Simulation summary

C4K3S (P-3m1) / r²SCAN+rVV10 / formation energy -0.45 eV/atom